| crystal | case | functional | remark | result |
|---|---|---|---|---|
| near-interfacial B_i defect in an a-SiO2/a-InGaZnO4 stack | 0.6 Å inside a-SiO2 from interface 2, O coordination number 3 (q = +3) and 3 (q = +1) | HSE06 | one site in one model; includes a wider rearrangement of the stack; the defect moves or rebonds away from this site; not converged with the cell's size; an unsure charge correction; this method missed its lab check | effective electron correlation energy, U_eff, of the defect in charge state +2 -3.24 eV |
| β-silicon nitride | point defect Fe_{i}, 1 × 10^20 defects per cm^3, each with charge +2 and 4 unpaired electrons, no phonon scattering by free carriers | r2SCAN + T-matrix and Boltzmann transport | this method missed its lab check on dopants that give free carriers; the defect's scattering is probably a little low; leaves out scattering by the defect's spin or reorientation; this method makes the pure crystal's conductivity far too high; rough, as an atom is too loosely held to be harmonic | defect contribution to the mean phonon scattering rate at 2 THz 1.2 ns⁻¹; defect contribution to the mean phonon scattering rate at 3 THz 9.2 ns⁻¹; defect contribution to the mean phonon scattering rate at 4 THz 25 ns⁻¹; defect contribution to the mean phonon scattering rate at 6 THz 24 ns⁻¹; defect contribution to the mean phonon scattering rate at 8 THz 43 ns⁻¹; defect contribution to the mean phonon scattering rate at 12 THz 37 ns⁻¹ |
| transition state of the gas-phase protolysis TiCpCl3 + HBr → TiCpBrCl2 + HCl | singlet PES | ωB97X-D3(BJ) | - | d(H–Cl) of the forming bond 1.61 angstrom; Mayer bond order of the forming H-Cl bond 0.37 |
| F on O's site in amorphous InGaZnO4 of low density (4.75 g/cm³) | mean over 3 sites with 1 Ga + 1 Zn around the defect's anion, Fermi level at the conduction band minimum, against ½F2 and ½O2 | HSE06 | a learned potential made the glass; not checked against measurements; some of its traps are shallow in r2SCAN, and may ionise in a larger cell | ΔEf (charge -1) -0.02 eV |